Simulation summary

## ZnMgCd$_4$PtPd (Fmm2)
r2SCAN results
remark: doubtful: it includes the strain energy of another functional's geometry
ΔE$_f$: -0.25 eV atom⁻¹

## YRe2GeC (Cmcm)
PW91 results
ΔE$_f$: -0.31 eV atom⁻¹

## In$_4$Te$_3$S$_3$ (P1)
PBEsol results
ΔE$_f$: -0.38 eV atom⁻¹

## PtCoW$_2$P$_2$ (Pmn2$_1$)
PBEsol results
remark: doubtful: it includes the strain energy of another functional's geometry
ΔE$_f$: -0.29 eV atom⁻¹

## NbSn2Se6 (C2/m), sheet, 1 layer
PET-OMat-S (machine-learned potential) results
remark: doubtful: it includes the strain energy of another functional's geometry
ΔE$_f$: -0.45 eV atom⁻¹

## Al$_6$S$_7$ (P2$_1$/m)
PET-OMat-S (machine-learned potential) results
ΔE$_f$: -0.82 eV atom⁻¹

## HfNF (Pmn21)
PBE results
ΔE$_f$: -2.38 eV atom⁻¹

## MoZrCN (P3m1)
AM05 results
remark: doubtful: it includes the strain energy of another functional's geometry
ΔE$_f$: -0.87 eV atom⁻¹

## GaInS$_2$ (R3m), nanosheet, layer count 1
PBE+D3(BJ) results
ΔE$_f$: -0.58 eV atom⁻¹

## AuSrSi$_3$ (I4mm)
SevenNet-l3i5 (machine-learned potential) results
ΔE$_f$: -0.36 eV atom⁻¹

## cubic Laves phase LaAl2 (Fd-3m)
r2SCAN results
remark: doubtful: it includes the strain energy of another functional's geometry
ΔE$_f$: -0.55 eV atom⁻¹
expt.: formation enthalpy = -150.7 kJ/mol

## ZrSiGeO$_6$ (P2)
LDA results
remark: doubtful: it includes the strain energy of another functional's geometry
ΔE$_f$: -2.79 eV atom⁻¹

## Cu3ZrZn2 (P-3m1)
PBEsol results
ΔE$_f$: -0.13 eV atom⁻¹

## GeBi$_2$Te$_4$ (R3m), nanosheet, layer count 1
LDA results
ΔE$_f$: -0.10 eV atom⁻¹

## TaTiGe$_2$Si$_2$ (F222)
PBEsol results
ΔE$_f$: -0.49 eV atom⁻¹

## Pd6Pt2GeSi7 (Pm)
PET-MAD-S 1.6 (machine-learned potential) results
ΔE$_f$: -0.55 eV atom⁻¹

## SnPb2Mg3Se6 (C2/m)
PBE results
ΔE$_f$: -0.84 eV atom⁻¹

## Sn$_2$HfN$_4$ (P2$_1$/m)
PBE results
remark: doubtful: it includes the strain energy of another functional's geometry
ΔE$_f$: -0.25 eV atom⁻¹

## titanium mononitride
SevenNet-l3i5 (machine-learned potential) results
ΔE$_f$: -1.78 eV atom⁻¹
expt.: formation enthalpy = -80.5 kcal/mol (face-centred cubic)

## FeB-type hafnium monosilicide
PBEsol results
ΔE$_f$: -0.90 eV atom⁻¹
expt.: formation enthalpy = -142 kJ/mol, or -0.737 eV/atom (298 K)

## zinc blende silicon carbide
r2SCAN results
remark: doubtful: it includes the strain energy of another functional's geometry
ΔE$_f$: -0.36 eV atom⁻¹
expt.: formation enthalpy = -65.3 kJ/mol (cubic, beta, 298.15 K)

## ZnPbS$_2$ (Cm)
PBEsol results
ΔE$_f$: -0.47 eV atom⁻¹

## Sc3InAlN5 (I4mm)
LDA results
remark: doubtful: it includes the strain energy of another functional's geometry
ΔE$_f$: -1.67 eV atom⁻¹

## MgCeLuGe2 (Cmmm)
PBE results
remark: doubtful: it includes the strain energy of another functional's geometry
ΔE$_f$: -0.66 eV atom⁻¹

## Al$_4$PAs$_3$ (Pm)
PBEsol results
ΔE$_f$: -0.46 eV atom⁻¹

## Ge$_2$Sb$_2$Se$_5$ (P$\bar{3}$m1), nanosheet, layer count 1
LDA results
remark: doubtful: it includes the strain energy of another functional's geometry
ΔE$_f$: -0.21 eV atom⁻¹

## TiSiC$_2$ (R3m)
PET-MAD-S 1.6 (machine-learned potential) results
ΔE$_f$: -0.22 eV atom⁻¹

## Ga$_2$AsSb (Pmc2$_1$)
PBE results
ΔE$_f$: -0.22 eV atom⁻¹

## Pb$_3$GeSSe$_2$Te, nanosheet
SevenNet-l3i5 (machine-learned potential) results
ΔE$_f$: -0.39 eV atom⁻¹

## Ge$_7$Si$_3$ (Imm2)
PET-OMat-S (machine-learned potential) results
ΔE$_f$: 0.01 eV atom⁻¹

## TiZrSi$_2$ (Pmc2$_1$)
PBEsol results
ΔE$_f$: -0.90 eV atom⁻¹

## SiGe (Iba2)
r2SCAN results
ΔE$_f$: 0.19 eV atom⁻¹